{"formula": "Hf0.5Zr0.5O2 in the tetragonal P42/nmc structure with Na replacing 6.25% of the cations, charge-balanced by vacancies on 4.69% of the O sites", "case": "stress-free, one quasi-random Hf15Zr15Na2O61 cell", "xc": "r²SCAN+rVV10", "remark": "the tetragonal cell is distorted, and is tetragonal only on average", "effective coordination number of oxygen": 3.4, "mean bond length at O sites [Å]": 2.145}
{"formula": "ordered Mg0.5Zn0.5Se", "sg": "P-4m2", "case": "Sn incorporated on the Zn sublattice, an ordered alloy, with the pure elements as reservoirs", "xc": "r²SCAN+rVV10 with HSE06 band edges", "remark": "not checked against measurements", "formation energy with the Fermi level at midgap [eV]": 1.81, "energetically most favorable charge state, Fermi level halfway between VBM and CBM [e]": 1}
{"formula": "gaseous HfCl(OMe)2", "case": "name: chlorodimethoxohafnium", "xc": "binary-encounter-Bethe (BEB) theory on G0W0 levels//ωB97X-D3(BJ)", "remark": "not checked against measurements", "total electron ionization cross section at 50 eV [Å²]": 17.0, "total electron ionization cross section at 70 eV [Å²]": 18.0, "total electron ionization cross section at 100 eV [Å²]": 17.5, "total electron ionization cross section at 200 eV [Å²]": 14.0, "total electron ionization cross section at 500 eV [Å²]": 8.29, "total electron ionization cross section at 1000 eV [Å²]": 5.04}
{"formula": "amorphous In-Zn oxide (In:Zn = 1:3)", "case": "O atom (bonded to 3 In and 1 Zn; 3.60 Å from the defect) at an O vacancy holding one H (charge +1; as H on metal; the missing O was bonded to 3 In and 1 Zn; nearest metals In at 2.0 Å, In at 2.3 Å, Zn at 2.6 Å, In at 2.7 Å and In at 3.6 Å)", "xc": "r2SCAN", "remark": "not checked against measurements; a learned potential made the glass; without the cell's charged background, about 0.2 eV higher per unit of positive charge; with the core hole its sign may differ", "ΔEB(O 1s, initial state) with respect to the pristine-film O average [eV]": 0.12, "O 1s binding energy shift in the initial-state approximation, relative to the same atom without the defect [eV]": 0.03}
{"formula": "interstitial O in amorphous In-Ga-Zn oxide (In:Ga:Zn = 1:3:6)", "case": "at a site where it rests at charge 0 as a peroxide ion, with O bonded to Ga at 1.92 Å, Zn at 2.02 Å, and O bonded to Zn at 2.05 Å, Zn at 2.06 Å, In at 2.65 Å, Fermi level at the conduction band minimum, against ½O2", "xc": "HSE06 (relaxed in HSE06)", "remark": "a learned potential made the glass; not checked against measurements, and a related check on crystals missed; one site in one model", "E_f (q = -1) [eV]": 0.21}
{"formula": "a-InGaO (In:Ga = 3:1)", "case": "In atom (neighbours O at 2.09, 2.09, 2.18, 2.26, 2.28 and 2.32 Å; nearest metal Ga at 3.03 Å; 2.67 Å from the defect) at an O vacancy (charge +2; the missing O was bonded to 2 In and 2 Ga; nearest metals Ga at 2.0 Å, Ga at 2.1 Å, In at 2.6 Å, In at 2.7 Å and In at 3.6 Å)", "xc": "HSE06 on r²SCAN geometries", "remark": "such values missed their lab check, which had only other elements; a learned potential made the glass", "C_Q (e²qQ/h) of ¹¹⁵In [MHz]": -262, "ηQ": 0.56}
{"formula": "amorphous La2O3", "case": "reaction La-O + NH3 → La-NH2 + H-O of one molecule with one La-O bond, at one 2.46 Å bond picked as typical, with the attacked La bonded to 7 O, and the leaving O to 4 La at angles of 104°, 106° and 135° to the bond", "xc": "PBE0-D3(BJ) on r²SCAN+rVV10 geometries", "remark": "barely checked against measurements; a learned potential made the glass; other bonds change too; probably about 0.2 eV too low, to judge by coupled cluster on molecules; the search is unsure in glasses with a metal; the attacked bond doesn't fully break; includes a lasting rearrangement of the glass", "barrier height ΔE‡ relative to the infinitely separated molecule and glass [eV]": 0.53}
{"formula": "interstitial oxygen in amorphous gallium zinc oxide (Ga:Zn = 1:2)", "case": "at a site where it rests at charge 0 as a peroxide ion, with O bonded to Zn at 1.96 Å, Ga at 1.98 Å, and O bonded to Ga at 1.89 Å, Zn at 2.08 Å", "xc": "HSE06", "remark": "a learned potential made the glass; not checked against measurements, and a related check on crystals missed; the RPA puts such levels lower in energy; one site in one model", "(0/2-) CTL below the CBM [eV]": 1.66}
{"formula": "gaseous CrOF2", "case": "name: difluorooxochromium", "xc": "binary-encounter-Bethe (BEB) theory on G0W0 levels//ωB97X-D3(BJ)", "remark": "not checked against measurements", "total electron ionization cross section at 100 eV [Å²]": 7.07, "total electron ionization cross section at 200 eV [Å²]": 6.53, "total electron ionization cross section at 500 eV [Å²]": 4.37, "total electron ionization cross section at 1000 eV [Å²]": 2.80}
{"formula": "gaseous GeCl3(NEt2)", "case": "name: trichloro(diethylamino)germane", "xc": "G0W0@ωB97X-D3(BJ)//ωB97X-D3(BJ)", "remark": "not checked against measurements", "IE of occupied level 17, numbered from the top with degenerate levels merged [eV]": 21.4, "IE of occupied level 18, numbered from the top with degenerate levels merged [eV]": 23.5, "IE of occupied level 19, numbered from the top with degenerate levels merged [eV]": 24.7, "IE of occupied level 20, numbered from the top with degenerate levels merged [eV]": 25.0, "IE of occupied level 21, numbered from the top with degenerate levels merged [eV]": 26.1, "IE of occupied level 22, numbered from the top with degenerate levels merged [eV]": 28.3}
{"formula": "Al4Sb3As", "sg": "P-43m", "case": "W on Al's site, an ordered alloy", "xc": "DD-RSH-CAM", "remark": "a charge may not be stable", "minimum stable charge q_min [e]": -1}
{"formula": "NTa", "sg": "Fm-3m", "case": "freestanding 0.38 nm (111) film, 3 atomic layers, both faces Ta-terminated", "xc": "PBEsol on rescaled r²SCAN geometries", "remark": "not checked against measurements", "energy per atom relative to the bulk crystal at 0 K (excess atoms referenced to Ta metal) [eV atom⁻¹]": 0.846, "E_excess/A_nominal at 0 K (surplus atoms vs. metallic Ta) [J m-2]": 2.45}
{"formula": "Cl-terminated Si0.5Ge0.5(100)-(2×1) (one Cl per dimer atom)", "case": "surface Cl atom (bonded to Ge, and to Zn of the adsorbate; 0.1 Å above the adsorbate-free surface's top heavy atom) beside reacted ZnEt2 (split into C2H5ClZn (with Cl from the slab, on Cl) and C2H5 (on Ge)), coverage 0.82 per nm²", "xc": "HSE06 ΔSCF on r²SCAN+rVV10 geometries", "remark": "its lab check passed, but had no case like this; one random arrangement of the alloy; other products may be lower", "binding energy Eb of the chlorine 2p3/2 level with respect to the vacuum level of the surface without adsorbates (calibrated to one measured line) [eV]": 204.71}
{"formula": "cubic O3Y2", "case": "Pt diffusing interstitially, path: the lowest for long-range travel, charge 0", "xc": "PBEsol", "remark": "not checked against measurements", "activation barrier for hopping [eV]": 1.44, "migration volume ΔVm = ∂Em/∂P [Å3]": -8.1, "lowest slope of migration energy vs. tensile biaxial strain in the (001) plane among hop orientations [meV/%]": 2, "rate of change of the diffusion barrier with equibiaxial tensile strain in the (001) plane, highest value over orientations [meV/%]": 137, "min. dE_m/dε over orientations (uniaxial stress ∥ [110], tensile ε > 0) [meV/%]": -75, "highest change in migration barrier per unit tensile strain over all orientations, uniaxial stress along [110] [meV/%]": 139}
{"formula": "aqueous cleavage of the Si-P bond of SiH2(OH)-PH2 (a cluster model of phosphorus-doped silicon) by water (helped by H3PO4)", "case": "3 further explicit waters, etchant at 1 mol/L, associative path", "xc": "PBE0-D3(BJ)/SMD//B3LYP-D4", "remark": "this method missed its lab check", "activation free energy at 25 °C (largest rise from the reactants or any earlier minimum) [kJ mol⁻¹]": 72.1, "log10 of the per-bond transition state theory rate in s⁻¹ at 25 °C in 1 M etchant": 0.2}
{"formula": "a-GaZnO (Ga:Zn = 2:1)", "case": "Zn atom (bonded to 4 O; 3.73 Å from the defect) at interstitial H (charge -1; as H on metal; nearest metals Ga at 1.6 Å, Zn at 1.8 Å, Zn at 3.0 Å, Ga at 3.4 Å and Ga at 3.4 Å)", "xc": "HSE06 on r²SCAN geometries", "remark": "such values missed their lab check; a learned potential made the glass; usually not the lowest form at this charge", "QCC C_Q for Zn-67 [MHz]": 15.9}
{"formula": "hydroxylated monoclinic HfO2(001), with 7.6 bridging OH per nm²", "case": "Si atom (in Cl5Si2; bonded to 3 Cl and Si) of the adsorbed product of the step O-H* + Si2Cl6 → O-Si(SiCl3)Cl2* + HCl (SiCl3 = trichlorosilyl), coverage 0.95 per nm²", "xc": "PBEsol ΔSCF on r²SCAN+rVV10 geometries", "remark": "its lab check passed, but had no case like this; the product may have lower forms", "binding energy Eb of the silicon 2p3/2 level with respect to the vacuum level of the surface without adsorbates (calibrated to one measured line) [eV]": 106.98}
{"formula": "adsorbate-free Mo(110)", "case": "band of the symmetric Mo-B stretch of B bonded to four Mo (one mode per cell) at the reacting site after the step BH3 → BH2* + H*, 1.1 nm² cell", "xc": "rev-vdW-DF2", "remark": "not checked against measurements; the product may have lower forms", "IIR per cell (E ⊥ surface) [km/mol]": 0.8}
{"formula": "polar-oriented GaN with Si3N4 overlayers", "case": "N atom (bonded to 3 Si at 1.70 to 1.78 Å; 1.8 Å from the defect's centre; 3.7 Å into the amorphous Si3N4 from the interface at the N face (000-1) of GaN) at a Si dangling bond (backed by three N) (charge 0; spin moment 1 μB; 5.1 Å into the amorphous Si3N4 from the interface at the N face (000-1) of GaN) in a stack", "xc": "HSE06", "remark": "one small model of the interface", "q_IAO(N) in the ground state [e]": -1.11}
{"formula": "adsorbate-free Co(0001)", "case": "Co atom (bonded to 2 C, and to 4 Co of the surface) of intact adsorbed CoCp2, coverage 1.19 per nm²", "xc": "r²SCAN ΔSCF on r²SCAN+rVV10 geometries", "remark": "its lab check passed, but had no case like this; partly dissociated, with a bond stretched by over 18%; at best metastable, as a reacted form is lower; about the mean of a spin-split line; less sure for a transition metal in a compound", "EB(Co 2p3/2) − EB(substrate Co 2p3/2) [eV]": -0.47, "initial-state component of the Co 2p3/2 binding energy shift with respect to the substrate line [eV]": -0.30, "final-state component of the Co 2p3/2 CLS (referenced to the substrate line) [eV]": -0.17}
{"formula": "hydroxylated α-Al2O3(0001) with a bridging OH density of 15.3 nm⁻²", "case": "band of the bend of OH bonded to two Al and Hf (the lower in wavenumber of 2 such; 2 modes per cell) at the reacting site after the step O-H* + HfBr4 → O-HfBr3* + HBr, 1.4 nm² cell", "xc": "PBEsol", "remark": "such values missed their lab check in r2SCAN+rVV10; the product may have lower forms", "ω_harm (intensity-weighted mean) [1/cm]": 826}
{"formula": "ordered Mg0.125Zn0.875Se", "sg": "F-43m", "case": "Mo interstitial defect, an ordered alloy", "xc": "r²SCAN with HSE06 band edges", "remark": "a lower state may be missing; less sure for a partly filled d or f shell; the host's gap may be too narrow", "(2+/1+) CTL above the VBM [eV]": 1.38, "(2+/1+) CTL below the CBM [eV]": 1.11, "(1+/0) CTL above the VBM [eV]": 2.17, "(1+/0) CTL below the CBM [eV]": 0.33}
{"formula": "Si-N bond-breaking reaction in wet etching of silicon nitride by aqueous F⁻ (cluster model Si(OH)3-NHSiH3)", "case": "2 further explicit waters, etchant at 1 mol/L, associative path", "xc": "DLPNO-CCSD(T)/CBS//B3LYP-D4 plus ωB97M-V/SMD solvation", "remark": "this method missed its lab check", "free energy of the pre-reaction complex with respect to the isolated reactants at 25 °C [kJ mol⁻¹]": 1.7, "activation free energy from the separated reactants to the first transition state (Si–F bond formation) at 25 °C [kJ mol⁻¹]": 15.3, "Gibbs free energy of the first intermediate (adduct) relative to the separated reactants at 25 °C [kJ mol⁻¹]": 9.8, "Gibbs free energy change from the isolated reactants to the second transition state (hydrogen transfer) at 25 °C [kJ mol⁻¹]": 51.5, "relative Gibbs energy of the adduct INT2 (25 °C, separated reactants as zero) [kJ mol⁻¹]": 50.6, "relative Gibbs energy of intermediate 3 (adduct, 25 °C, separated reactants = 0) [kJ mol⁻¹]": 35.9}
{"formula": "Si3Ti5", "sg": "P6_3/mcm", "case": "Be impurity, rich limits set by the pure elements or spontaneous vacancies, ignoring other compounds", "xc": "RPBE on r²SCAN geometries", "remark": "not checked against measurements", "Q_int (equilibrium, Ti-rich, from the most stable site) [eV]": 2.30, "Q_int (equilibrium, Si-rich, from the most stable site) [eV]": 1.63}
{"formula": "alpha-quartz O2Si", "case": "Hf incorporated on the Si sublattice neighboring S incorporated on the O sublattice, charge 0, atom: O with 1 Si at 1.60 Å and 1 Hf at 1.92 Å, 1.9 Å from the defect", "xc": "PBEsol ΔSCF on r²SCAN geometries", "remark": "such values missed their lab check", "O 1s core-level shift relative to the perfect crystal [eV]": -0.94}
{"formula": "amorphous In-Ga-Zn oxide (In:Ga:Zn = 5:1:6)", "case": "O atom (bonded to 1 In, 1 Ga and 1 Zn; 2.70 Å from the defect) at an O vacancy holding one H (charge +1; as H on metal; the missing O was bonded to 4 Zn; nearest metals Zn at 1.9 Å, Zn at 1.9 Å, Zn at 1.9 Å, Zn at 2.2 Å and Ga at 3.4 Å)", "xc": "HSE06 on r²SCAN geometries", "remark": "such values missed their lab check; a learned potential made the glass", "¹⁷O QCC (C_Q) [MHz]": 4.17}
{"formula": "amorphous LaAlO3", "case": "reaction Al-O + NH3 → Al-NH2 + H-O of one molecule with one Al-O bond, at one 1.78 Å bond picked for a low transition state and for a low product, with the attacked Al bonded to 4 O, and the leaving O to 3 Al and 1 La at angles of 91°, 92° and 175° to the bond", "xc": "r²SCAN on r²SCAN+rVV10 geometries", "remark": "barely checked against measurements; a learned potential made the glass; other bonds change too; probably about 0.2 eV too low, to judge by coupled cluster on molecules; the search is unsure in glasses with a metal", "barrier height ΔE‡ relative to the infinitely separated molecule and glass [eV]": 0.26, "transition-state energy above the molecule's lowest state beside the bond [eV]": 0.87}
{"formula": "PdSi", "sg": "Pnma", "case": "free-standing 0.86 nm thick (010) film, 5 atomic layers", "xc": "PBEsol + non-self-consistent spin-orbit coupling on rescaled r²SCAN geometries", "DOS at EF [states/(eV atom)]": 0.432}
{"formula": "the reaction HCOOH* → HCOO* + H* on Ru(0001) precovered with 1.3 hfac per nm²", "case": "1.59 nm² cell, hfac: hexafluoroacetylacetonate", "xc": "rev-vdW-DF2", "remark": "this method missed its lab check on clean surfaces' barriers", "Ea,rev (from separately adsorbed products) [eV]": 1.43}
{"formula": "GaInO4Zn", "case": "oxygen recoil atom, layered, Ga/Zn-ordered structure, axes b < a < c, bonded to 1 Ga and 3 In, 182-atom cell at 0 K, kicked along [-0.05 1 0.05], 39° from pointing at a bonded neighbour, on a line that passes 0.5 Å from the O atom 3.3 Å ahead", "xc": "r²SCAN molecular dynamics", "remark": "may be off, as a trajectory didn't conserve energy well", "greatest distance of the primary recoil atom from its original site for an initial kinetic energy of 15.7 eV [Å]": 4.33}
{"formula": "amorphous In-Ga-Zn-O (In:Ga:Zn = 5:1:3)", "case": "hydroxyl's O at interstitial H (charge +1)", "xc": "r²SCAN with a full core hole", "remark": "such values missed their lab check; a learned potential made the glass; some sites aren't minima in HSE06; some sites include a lasting rearrangement of the glass", "centroid of the O K-edge X-ray absorption spectrum between 528 and 548 eV, broadened by 1 eV, aligned to the experimental peak of ZnO and averaged over 25 sites [eV]": 539.34, "normalized first moment of the O K-edge XAS over 528–548 eV (1 eV broadening, energy axis aligned to the experimental ZnO peak, lowest of 25 sites) [eV]": 538.85, "max E_centroid across 25 sites for O K-edge XAS (528–548 eV, 1 eV broadening, calibrated on the measured ZnO peak) [eV]": 539.73, "1-standard-deviation spread in the center of gravity of the O K-edge absorption spectrum over 25 sites [eV]": 0.23, "centroid of the O K-edge X-ray absorption spectrum from 528 to 548 eV, broadened by 1 eV, aligned to the experimental peak of ZnO and averaged over the 8 O sites coordinated by 2 In and 1 Zn [eV]": 539.20, "O K-edge NEXAFS centroid position (528 to 548 eV, broadened by 1 eV, energy axis calibrated on the experimental ZnO peak, mean of the 7 absorbing sites with a first coordination shell of 3 In) [eV]": 539.43}
{"formula": "bare Ti(0001)", "case": "surface Ti atom (bonded to 9 Ti, and to Cl of the adsorbate; 0.1 Å below the adsorbate-free surface's top heavy atom; one of 4 alike) beside reacted HfCl4 (split into Cl2Hf (on Ti) and 2 × Cl (on Ti)), coverage 0.84 per nm²", "xc": "r²SCAN ΔSCF on r²SCAN+rVV10 geometries", "remark": "its lab check passed, but had no case like this; other products may be lower", "Ti 2p3/2 binding energy (referenced to the Fermi level, calibrated to one measured line) [eV]": 453.72, "EB(Ti 2p3/2) − EB(substrate Ti 2p3/2) [eV]": -0.01, "initial-state component of the Ti 2p3/2 binding energy shift with respect to the substrate line [eV]": 0.15, "final-state component of the Ti 2p3/2 CLS (referenced to the substrate line) [eV]": -0.16}